First-principles data

According to HSE06+D3, C4H10NO5Re [Pca21] (at 2 GPa) (remark: doubtful) has a me* of 7.66 m_e.
At the PBEsol level, RbNiO₆I [P312, No. 149] (pressure: 3 GPa) shows a me* of 2.59 m_e.
At the SCAN level, AgAlSnSe₄ [I4̄, No. 82] shows a me* of 0.19 m_e.
At the LDA level, GaAl₄P₄As [R3m, No. 160] (+1.2% shear, axes [0001] and [112̄0]) (remark: doubtful) shows a me* of 0.33 m_e.